Calculated properties

With r²SCAN+SOC, we obtain for substitutional Sr on the La site (Sr(La)) (6-fold site) in trigonal La3Pt9AlB2 (space group P-3m1, #164) (substituted fraction x = 1/6) (remark: doubtful: it includes the strain energy of another functional's geometry) a substitution energy of 0.84 eV.

Calculations on substitutional Ag on the Sc site (Ag(Sc)) in wolframite-type ScNbO4 (substituted fraction x = 1/4) with DFT-LDA (remark: doubtful: it includes the strain energy of another functional's geometry) yield a substitution energy of 10.50 eV.

Calculations on substitutional Ge on the Sn site (Ge(Sn)) in orthorhombic ZrAgZnSn (space group Pmmm, #47) (substituted fraction x = 1/8) with DFT (r2SCAN) yield a substitution energy of -0.09 eV.

With vdW-DF, we obtain for substitutional Ge on the Al site (Ge(Al)) in cubic AlVO4 (space group F-43m, #216) (substituted fraction x = 1/8) (remark: doubtful: it includes the strain energy of another functional's geometry) a substitution energy of 6.17 eV.

Calculations on substitutional Hg on the In site (Hg(In)) in monoclinic InGaAlN3 (space group Cc, #9) (substituted fraction x = 1/6) with PET-OMat-S (machine-learned potential) yield a substitution energy of 2.71 eV.

With PET-OMat-S (machine-learned potential), we obtain for substitutional Sc on the Ca site (Sc(Ca)) (9-fold site) in orthorhombic Ca2MgAsSb (space group Cmc21, #36) (substituted fraction x = 1/12) a substitution energy of 0.61 eV.

With DFT-LDA, we obtain for substitutional vanadium on the Sn site in cubic IrSn2 (space group Fm-3m, #225) (substituted fraction x = 1/16) (remark: doubtful: it includes the strain energy of another functional's geometry) a substitution energy of 0.24 eV.

With DFT (PBEsol), we obtain for Sb substituting for Bi (site 2 of 2) in LiIrBi2O6 (space group R3) (1 in 6) a substitution energy of 0.13 eV.